Computed values

Formula & Symmetry & Method & Result \\
\hline
cubic MoNb$_{6}$Sn & Pm-3, no. 200 & r2SCAN & plasma energy 3.04 eV; Fermi velocity v$_{F}$ (rms) 3.21 ×10⁵ m/s; bulk resistivity × electron mean free path 18.2 ×10⁻¹⁶ Ω m² \\
tetragonal GaPd$_{5}$Si & P4/mmm, no. 123 & r2SCAN & plasma energy 5.25 eV; Fermi velocity v$_{F}$ (rms) 7.42 ×10⁵ m/s; bulk resistivity × electron mean free path 14.0 ×10⁻¹⁶ Ω m²; smallest intraband plasma frequency 5.07 eV; maximum plasma frequency 5.60 eV; product of bulk resistivity and mean free path (ρ$_{0λ}$) along the optimal axis 11.7 ×10⁻¹⁶ Ω m² \\
rhombohedral Be$_{17}$Hf$_{2}$ & R-3m, no. 166 & r2SCAN & plasma energy 4.14 eV; Fermi velocity v$_{F}$ (rms) 6.20 ×10⁵ m/s; bulk resistivity × electron mean free path 18.7 ×10⁻¹⁶ Ω m²; smallest intraband plasma frequency 4.07 eV; maximum plasma frequency 4.18 eV; product of bulk resistivity and mean free path (ρ$_{0λ}$) along the optimal axis 18.5 ×10⁻¹⁶ Ω m² \\
Sr2Zn2Ga & C2/c & r2SCAN & plasma energy 2.73 eV; Fermi velocity v$_{F}$ (rms) 3.88 ×10⁵ m/s; bulk resistivity × electron mean free path 27.8 ×10⁻¹⁶ Ω m²; smallest intraband plasma frequency 2.14 eV; maximum plasma frequency 3.17 eV; product of bulk resistivity and mean free path (ρ$_{0λ}$) along the optimal axis 21.6 ×10⁻¹⁶ Ω m² \\
tetragonal In$_{2}$IrRh & P4/mmm, no. 123 & r2SCAN & plasma energy 4.98 eV; Fermi velocity v$_{F}$ (rms) 6.07 ×10⁵ m/s; bulk resistivity × electron mean free path 14.7 ×10⁻¹⁶ Ω m²; smallest intraband plasma frequency 4.67 eV; maximum plasma frequency 5.13 eV; product of bulk resistivity and mean free path (ρ$_{0λ}$) along the optimal axis 13.2 ×10⁻¹⁶ Ω m² \\
orthorhombic CaPtSb & Pnma, no. 62 & r2SCAN & plasma energy 3.89 eV; Fermi velocity v$_{F}$ (rms) 5.59 ×10⁵ m/s; bulk resistivity × electron mean free path 19.3 ×10⁻¹⁶ Ω m²; smallest intraband plasma frequency 3.19 eV; maximum plasma frequency 4.71 eV; product of bulk resistivity and mean free path (ρ$_{0λ}$) along the optimal axis 12.6 ×10⁻¹⁶ Ω m² \\
orthorhombic AlCa$_{2}$Zn$_{5}$ & Cmcm, no. 63 & r2SCAN & plasma energy 4.14 eV; Fermi velocity v$_{F}$ (rms) 5.12 ×10⁵ m/s; bulk resistivity × electron mean free path 16.0 ×10⁻¹⁶ Ω m²; smallest intraband plasma frequency 3.25 eV; maximum plasma frequency 4.80 eV; product of bulk resistivity and mean free path (ρ$_{0λ}$) along the optimal axis 12.5 ×10⁻¹⁶ Ω m² \\
MgZrIr4Zn2 & P4/mmm & r2SCAN & plasma energy 5.71 eV; Fermi velocity v$_{F}$ (rms) 7.65 ×10⁵ m/s; bulk resistivity × electron mean free path 11.9 ×10⁻¹⁶ Ω m²; smallest intraband plasma frequency 5.69 eV; maximum plasma frequency 5.74 eV; product of bulk resistivity and mean free path (ρ$_{0λ}$) along the optimal axis 11.7 ×10⁻¹⁶ Ω m² \\
V2Ru & Cmcm & r2SCAN & plasma energy 4.98 eV; Fermi velocity v$_{F}$ (rms) 4.71 ×10⁵ m/s; bulk resistivity × electron mean free path 10.2 ×10⁻¹⁶ Ω m²; smallest intraband plasma frequency 4.84 eV; maximum plasma frequency 5.23 eV; product of bulk resistivity and mean free path (ρ$_{0λ}$) along the optimal axis 9.34 ×10⁻¹⁶ Ω m² \\
cubic Ru$_{2}$ScTi & Fm-3m, no. 225 & r2SCAN & plasma energy 6.28 eV; Fermi velocity v$_{F}$ (rms) 6.81 ×10⁵ m/s; bulk resistivity × electron mean free path 9.34 ×10⁻¹⁶ Ω m² \\
monoclinic C$_{2}$Cl$_{3}$La$_{6}$N & C2/m, no. 12 & r2SCAN & plasma energy 3.28 eV; Fermi velocity v$_{F}$ (rms) 4.73 ×10⁵ m/s; bulk resistivity × electron mean free path 23.7 ×10⁻¹⁶ Ω m²; smallest intraband plasma frequency 1.24 eV; maximum plasma frequency 3.92 eV; product of bulk resistivity and mean free path (ρ$_{0λ}$) along the optimal axis 16.8 ×10⁻¹⁶ Ω m² \\
hexagonal As$_{7}$La$_{2}$Ru$_{12}$ & P-6, no. 174 & r2SCAN & plasma energy 1.73 eV; Fermi velocity v$_{F}$ (rms) 2.04 ×10⁵ m/s; bulk resistivity × electron mean free path 36.2 ×10⁻¹⁶ Ω m²; smallest intraband plasma frequency 1.10 eV; maximum plasma frequency 2.56 eV; product of bulk resistivity and mean free path (ρ$_{0λ}$) along the optimal axis 17.6 ×10⁻¹⁶ Ω m² \\
Sr4Bi2Sb & I-42d & r2SCAN+rVV10 & plasma energy 1.72 eV; Fermi velocity v$_{F}$ (rms) 2.21 ×10⁵ m/s; bulk resistivity × electron mean free path 41.7 ×10⁻¹⁶ Ω m²; smallest intraband plasma frequency 1.67 eV; maximum plasma frequency 1.75 eV; product of bulk resistivity and mean free path (ρ$_{0λ}$) along the optimal axis 40.3 ×10⁻¹⁶ Ω m² \\
tetragonal Ni$_{12}$Si$_{3}$Ta & P4/mmm, no. 123 & r2SCAN & plasma energy 2.19 eV; Fermi velocity v$_{F}$ (rms) 3.07 ×10⁵ m/s; bulk resistivity × electron mean free path 32.2 ×10⁻¹⁶ Ω m²; smallest intraband plasma frequency 1.22 eV; maximum plasma frequency 2.53 eV; product of bulk resistivity and mean free path (ρ$_{0λ}$) along the optimal axis 23.7 ×10⁻¹⁶ Ω m² \\
monoclinic Ag$_{6}$Al$_{2}$In & C2/c, no. 15 & r2SCAN & plasma energy 6.70 eV; Fermi velocity v$_{F}$ (rms) 10.4 ×10⁵ m/s; bulk resistivity × electron mean free path 12.3 ×10⁻¹⁶ Ω m²; smallest intraband plasma frequency 5.98 eV; maximum plasma frequency 7.46 eV; product of bulk resistivity and mean free path (ρ$_{0λ}$) along the optimal axis 10.5 ×10⁻¹⁶ Ω m² \\
rhombohedral AgInPdSr & R3m, no. 160 & r2SCAN & plasma energy 5.82 eV; Fermi velocity v$_{F}$ (rms) 8.48 ×10⁵ m/s; bulk resistivity × electron mean free path 13.0 ×10⁻¹⁶ Ω m²; smallest intraband plasma frequency 3.58 eV; maximum plasma frequency 6.67 eV; product of bulk resistivity and mean free path (ρ$_{0λ}$) along the optimal axis 10.3 ×10⁻¹⁶ Ω m² \\
tetragonal La$_{2}$PdRh$_{4}$Sn$_{3}$ & P-4m2, no. 115 & r2SCAN & plasma energy 2.59 eV; Fermi velocity v$_{F}$ (rms) 3.12 ×10⁵ m/s; bulk resistivity × electron mean free path 25.9 ×10⁻¹⁶ Ω m²; smallest intraband plasma frequency 1.82 eV; maximum plasma frequency 2.90 eV; product of bulk resistivity and mean free path (ρ$_{0λ}$) along the optimal axis 20.7 ×10⁻¹⁶ Ω m² \\
orthorhombic Ga$_{5}$PtSc$_{6}$ & Cmmm, no. 65 & r2SCAN & plasma energy 2.77 eV; Fermi velocity v$_{F}$ (rms) 3.53 ×10⁵ m/s; bulk resistivity × electron mean free path 26.1 ×10⁻¹⁶ Ω m²; smallest intraband plasma frequency 2.35 eV; maximum plasma frequency 3.15 eV; product of bulk resistivity and mean free path (ρ$_{0λ}$) along the optimal axis 17.8 ×10⁻¹⁶ Ω m² \\
orthorhombic NSiV$_{3}$ & Cmcm, no. 63 & r2SCAN & plasma energy 3.16 eV; Fermi velocity v$_{F}$ (rms) 2.88 ×10⁵ m/s; bulk resistivity × electron mean free path 15.3 ×10⁻¹⁶ Ω m²; smallest intraband plasma frequency 2.93 eV; maximum plasma frequency 3.54 eV; product of bulk resistivity and mean free path (ρ$_{0λ}$) along the optimal axis 12.6 ×10⁻¹⁶ Ω m² \\
monoclinic C$_{3}$Hf$_{2}$Nb$_{4}$P$_{3}$ & C2/c, no. 15 & r2SCAN & plasma energy 3.38 eV; Fermi velocity v$_{F}$ (rms) 4.96 ×10⁵ m/s; bulk resistivity × electron mean free path 22.2 ×10⁻¹⁶ Ω m²; smallest intraband plasma frequency 3.08 eV; maximum plasma frequency 3.53 eV; product of bulk resistivity and mean free path (ρ$_{0λ}$) along the optimal axis 20.1 ×10⁻¹⁶ Ω m² \\
monoclinic Ca$_{3}$Sr$_{7}$ & C2/m, no. 12 & r2SCAN & plasma energy 1.81 eV; Fermi velocity v$_{F}$ (rms) 4.07 ×10⁵ m/s; bulk resistivity × electron mean free path 67.8 ×10⁻¹⁶ Ω m²; smallest intraband plasma frequency 1.73 eV; maximum plasma frequency 1.88 eV; product of bulk resistivity and mean free path (ρ$_{0λ}$) along the optimal axis 58.2 ×10⁻¹⁶ Ω m² \\
tetragonal Pd$_{2}$Si$_{2}$Sr & P4/nmm, no. 129 & r2SCAN & plasma energy 5.16 eV; Fermi velocity v$_{F}$ (rms) 6.81 ×10⁵ m/s; bulk resistivity × electron mean free path 12.8 ×10⁻¹⁶ Ω m²; smallest intraband plasma frequency 3.42 eV; maximum plasma frequency 5.84 eV; product of bulk resistivity and mean free path (ρ$_{0λ}$) along the optimal axis 9.74 ×10⁻¹⁶ Ω m² \\
trigonal Ge$_{2}$PdPt$_{2}$Y & P-3m1, no. 164 & r2SCAN & plasma energy 4.98 eV; Fermi velocity v$_{F}$ (rms) 6.80 ×10⁵ m/s; bulk resistivity × electron mean free path 15.6 ×10⁻¹⁶ Ω m²; smallest intraband plasma frequency 1.77 eV; maximum plasma frequency 5.97 eV; product of bulk resistivity and mean free path (ρ$_{0λ}$) along the optimal axis 11.2 ×10⁻¹⁶ Ω m² \\
monoclinic Au$_{5}$Ba$_{12}$O$_{2}$ & C2/m, no. 12 & r2SCAN & plasma energy 1.71 eV; Fermi velocity v$_{F}$ (rms) 2.47 ×10⁵ m/s; bulk resistivity × electron mean free path 44.7 ×10⁻¹⁶ Ω m²; smallest intraband plasma frequency 1.23 eV; maximum plasma frequency 1.98 eV; product of bulk resistivity and mean free path (ρ$_{0λ}$) along the optimal axis 32.9 ×10⁻¹⁶ Ω m² \\
Sr2Ag2In & C2/m & r2SCAN & plasma energy 3.00 eV; Fermi velocity v$_{F}$ (rms) 3.94 ×10⁵ m/s; bulk resistivity × electron mean free path 23.6 ×10⁻¹⁶ Ω m²; smallest intraband plasma frequency 2.27 eV; maximum plasma frequency 3.63 eV; product of bulk resistivity and mean free path (ρ$_{0λ}$) along the optimal axis 16.5 ×10⁻¹⁶ Ω m² \\
orthorhombic Co$_{14}$FeZn & Amm2, no. 38 & r2SCAN & plasma energy 5.44 eV; Fermi velocity v$_{F}$ (rms) 3.83 ×10⁵ m/s; bulk resistivity × electron mean free path 10.6 ×10⁻¹⁶ Ω m²; smallest intraband plasma frequency 5.35 eV; maximum plasma frequency 5.53 eV; product of bulk resistivity and mean free path (ρ$_{0λ}$) along the optimal axis 9.64 ×10⁻¹⁶ Ω m² \\
tetragonal MnMoP$_{2}$Sr & I-4m2, no. 119 & r2SCAN & plasma energy 3.10 eV; Fermi velocity v$_{F}$ (rms) 3.80 ×10⁵ m/s; bulk resistivity × electron mean free path 20.4 ×10⁻¹⁶ Ω m²; smallest intraband plasma frequency 1.96 eV; maximum plasma frequency 3.54 eV; product of bulk resistivity and mean free path (ρ$_{0λ}$) along the optimal axis 16.3 ×10⁻¹⁶ Ω m² \\
orthorhombic Dy$_{11}$In$_{9}$Ni$_{4}$ & Cmmm, no. 65 & r2SCAN & plasma energy 2.59 eV; Fermi velocity v$_{F}$ (rms) 3.49 ×10⁵ m/s; bulk resistivity × electron mean free path 28.3 ×10⁻¹⁶ Ω m²; smallest intraband plasma frequency 1.70 eV; maximum plasma frequency 3.68 eV; product of bulk resistivity and mean free path (ρ$_{0λ}$) along the optimal axis 15.0 ×10⁻¹⁶ Ω m² \\
monoclinic GaTi$_{2}$Zr & P2/m, no. 10 & r2SCAN & plasma energy 2.35 eV; Fermi velocity v$_{F}$ (rms) 2.19 ×10⁵ m/s; bulk resistivity × electron mean free path 21.4 ×10⁻¹⁶ Ω m²; smallest intraband plasma frequency 1.61 eV; maximum plasma frequency 3.23 eV; product of bulk resistivity and mean free path (ρ$_{0λ}$) along the optimal axis 12.9 ×10⁻¹⁶ Ω m² \\
monoclinic As$_{2}$Ga$_{2}$Mg & P2/m, no. 10 & r2SCAN & plasma energy 0.85 eV; Fermi velocity v$_{F}$ (rms) 3.12 ×10⁵ m/s; bulk resistivity × electron mean free path 288 ×10⁻¹⁶ Ω m²; smallest intraband plasma frequency 0.75 eV; maximum plasma frequency 0.98 eV; product of bulk resistivity and mean free path (ρ$_{0λ}$) along the optimal axis 220 ×10⁻¹⁶ Ω m² \\
tetragonal Cu$_{3}$Mn & I4/mmm, no. 139 & r2SCAN & plasma energy 6.93 eV; Fermi velocity v$_{F}$ (rms) 8.52 ×10⁵ m/s; bulk resistivity × electron mean free path 9.49 ×10⁻¹⁶ Ω m²; smallest intraband plasma frequency 6.93 eV; maximum plasma frequency 6.93 eV; product of bulk resistivity and mean free path (ρ$_{0λ}$) along the optimal axis 8.99 ×10⁻¹⁶ Ω m² \\
orthorhombic Co$_{3}$Y$_{4}$Zn & Pmm2, no. 25 & r2SCAN & plasma energy 2.07 eV; Fermi velocity v$_{F}$ (rms) 2.52 ×10⁵ m/s; bulk resistivity × electron mean free path 32.5 ×10⁻¹⁶ Ω m²; smallest intraband plasma frequency 0.74 eV; maximum plasma frequency 2.72 eV; product of bulk resistivity and mean free path (ρ$_{0λ}$) along the optimal axis 20.2 ×10⁻¹⁶ Ω m² \\